DFT results

According to PET-MAD-S 1.6 (machine-learned potential), Tl₃VSe₄ (space group I4̄3m) has an energy of formation of -0.67 eV per atom.

At the DFT-PBE level, NbWAlC (space group P6₃mc) shows an energy of formation of -0.32 eV per atom.

According to DFT-PBEsol, CdHgSSe (space group P3m1) has an energy of formation of -0.37 eV per atom.

According to DFT-PBEsol, InBPSb (space group R3m) has an energy of formation of 0.12 eV per atom.

At the DFT-r2SCAN level, HfWN₂ (space group P6̄m2) shows an energy of formation of -1.01 eV per atom.

At the PET-MAD-S 1.6 (machine-learned potential) level, TiNbC₂ (space group P4/mmm) shows an energy of formation of -0.90 eV per atom.

According to r2SCAN+SOC, IrCu₂ (space group I4/mmm) (remark: doubtful: it includes the strain energy of another functional's geometry) has an energy of formation of 0.12 eV per atom.

At the AM05 level, PtCuAl (space group P3m1) shows an energy of formation of -0.34 eV per atom.

According to rev-vdW-DF2, TaMo₃ (space group Cmmm) has an energy of formation of -0.08 eV per atom.

At the MACE-MPA-0 (machine-learned potential) level, TiTaMo₂ (space group P4mm) shows an energy of formation of -0.09 eV per atom.

At the DFT-PBE level, AgNiSn2 (space group P-3m1) shows an energy of formation of -0.11 eV per atom.

According to DFT-PBEsol, MoVC₂ (space group P3̄m1) has an energy of formation of -0.14 eV per atom.

According to PET-OMAD-S (machine-learned potential), ordered Ba₀.₂₅Sr₀.₇₅Cl₂ (space group Pm3̄m) has an energy of formation of -2.56 eV per atom.

According to PET-OMat-S+D3(BJ) (machine-learned potential), YScAlN₃ (space group P3m1) has an energy of formation of -1.67 eV per atom.

At the DFT-PBEsol level, TiMoN (space group I4̄m2) shows an energy of formation of -0.95 eV per atom.

According to PET-OMAD-S (machine-learned potential), ordered Cd₀.₅Zn₀.₅Se (space group P4̄m2) has an energy of formation of -0.61 eV per atom.